Simulation summary

DFT-r2SCAN run on tetragonal YPt2B2C in I4/mmm finished: electrical resistivity along the a axis at 300 K = 46 μΩ cm, electrical resistivity along the c axis at 300 K = 44 μΩ cm
DFT-r2SCAN run on ErZn12 in I4/mmm finished: electrical resistivity along the a axis at 300 K = 13 μΩ cm, electrical resistivity along the c axis at 300 K = 7.1 μΩ cm
PBEsol with spin–orbit coupling run on TaNbPt2 in Cmmm finished: electrical resistivity along the a axis at 300 K = 11 μΩ cm, b-axis resistivity at 300 K = 11 μΩ cm, electrical resistivity along the c axis at 300 K = 10 μΩ cm
DFT-r2SCAN run on tetragonal Sc4TiN5 in I4/mmm finished: electrical resistivity along the a axis at 300 K = 26 μΩ cm, electrical resistivity along the c axis at 300 K = 52 μΩ cm